DFT results

With SCAN, we obtain for GaCd2AgO4 (Ama2) (remark: doubtful: it includes the strain energy of another functional's geometry) a ΔE relative to the I-42m configuration of 43.71 meV per atom.

With DFT-HSE06, we obtain for ZnAuNi2 (P4/mmm) (remark: doubtful: the cell isn't fully relaxed) a calculated band gap of 0.00 eV.

With DFT-r2SCAN, we obtain for Ta5NbMo6 (Immm) (-3% biaxial strain in the (100) plane) a DOS within ~0.4 eV of EF of 0.659 states/eV per atom, a strain energy of 34.39 meV per atom and an average in-plane stress (σxx + σyy)/2 (tensile > 0) of -11.70 GPa.

With DFT-PBEsol, we obtain for CuCa (P63/mmc) a bulk modulus of 31 GPa.

Calculations on ScBi2Sb (Cmc21) with DFT-r2SCAN yield a DOS within ~0.2 eV of EF of 0.500 states/eV per atom, an arithmetic mean of the Voigt and Reuss shear moduli of 21.68 GPa, an aggregate Young's modulus Y (VRH) of 57.04 GPa, a Voigt-Reuss-Hill Poisson ratio ν_VRH of 0.316, a polycrystalline longitudinal elastic wave velocity vl of 3.031 km s⁻¹ and an aggregate shear-wave velocity VS of 1.574 km s⁻¹.

Calculations on TlZr5 (Amm2) with PET-OMat-S (machine-learned potential) yield an arithmetic mean of the Voigt and Reuss shear moduli of 34.18 GPa, an aggregate Young's modulus Y (VRH) of 91.19 GPa, an energy relative to the Cmmm phase of 43.34 meV per atom, a Voigt-Reuss-Hill Poisson ratio ν_VRH of 0.334, a polycrystalline longitudinal elastic wave velocity vl of 4.171 km s⁻¹ and an aggregate shear-wave velocity VS of 2.082 km s⁻¹.

Calculations on TeAsBr (C2/m) (with the lattice vectors of TeAsI) with rev-vdW-DF2 yield a directional harmonic mean hole mass ⟨1/mh*⟩⁻¹ of 0.870 m0.

With DFT-HSE06, we obtain for In8Al2P8BiSb (Pm) (remark: doubtful: it includes the strain energy of another functional's geometry) an E_f of -0.30 eV/atom.